Calculated properties

Ga2Ta3 (space group P4/mbm) by r²SCAN => DOS near E_F (about ±0.2 eV) 0.292 states/eV per atom
ordered Ba0.5Sr0.5Hf0.5Ti0.5O3 (space group Pmmm), ε_biax = +2% in the (100) plane by GGA-PBEsol => electron effective mass 0.63 m_0
NbO6RuSr2 (space group I4/m), ε_biax = +1.5% in the (001) plane by PBEsol+D3(BJ)-ATM => net spin moment 0.10 μ_B/atom
C5HfTa4 (space group C2/m), ε_[010] = -2.4%, uniaxial by GGA-PBEsol => atomic volume 11.0 Å³/atom
O2SnZn (space group P4/nmm) by rev-vdW-DF2 => heat of formation -1.32 eV per atom
CN4Si2 (space group Aea2), ε_biax = +2.4% in the (001) plane by GFN1-xTB (tight binding) => electron effective mass 1.47 m_0
Fe2Mn (space group C2/m), ε_[001] = -1.2%, uniaxial by GGA-PBEsol => distance from Mn to its farthest first-shell neighbor 2.468 Å, mean transverse normal strain 0.237 %
cubic perovskite O3SrTa by PET-OMAD-S (machine-learned potential) => longitudinal acoustic velocity (polycrystalline average) 5.950 km s⁻¹, aggregate shear-wave velocity V_S 3.018 km s⁻¹, Debye characteristic temperature from elastic data 428.6 K